We ran r²SCAN on Li2CrPaSe4 [P2/m] and found that its μ_0M is 0.34 T and its spin polarization P at the Fermi energy is 100 %.

We ran r²SCAN on Sc2TiNi4Ge4 [Immm] and found that its μ_0M is 0.033 T and its spin polarization P at the Fermi energy is -1 %.

When ScFeGa [C2/m] is calculated with r²SCAN, the μ_0M is 0.42 T and the spin polarization P at the Fermi energy is 3 %.

When Ti3Zn3C [Fd-3m] is calculated with r²SCAN, the μ_0M is 0.12 T and the spin polarization P at the Fermi energy is 23 %.